Calculated properties

compound & space group & method & magnetization M [μ_B/atom] \\
\hline
LaPd$_2$Tl & Fm$\bar{3}$m & r²SCAN & 0.00 \\
Sr4PdO6 & R-3c & r²SCAN & 0.00 \\
Zr$_9$Pb$_2$C$_8$ & R$\bar{3}$m & r2SCAN+rVV10 & 0.00 \\
PtIn & P213 & r²SCAN & 0.00 \\
NaCl-type RbH & - & r²SCAN & 0.00 \\
YAg & Pm-3m & GGA-PBE & 0.00 \\
Hg$_2$CdCl$_6$ & P$\bar{3}$1m & r2SCAN+rVV10 & 0.00 \\
ZnNi$_3$B$_2$ & #12 & r²SCAN & 0.00 \\
K$_2$HfI$_6$ & P$\bar{3}$ & rev-vdW-DF2 & 0.00 \\
Cs$_3$Pb$_2$F$_{11}$ & I4/mmm & r²SCAN & 0.00 \\
Cs2Zn5O6 & P-4m2 & r2SCAN+rVV10 & 0.00 \\
BaCuTeF & P4/nmm & r²SCAN & 0.00 \\
γ-CrO(OH) & Cmc2$_1$ & r2SCAN+U+rVV10 & 0.00 \\
Ca$_2$CeO$_4$ & Pbam & r²SCAN & 0.00 \\
CaNiGe3 & I4mm & r2SCAN+rVV10 & 0.00 \\
SrCu & P6$_3$/mmc & r²SCAN & 0.00 \\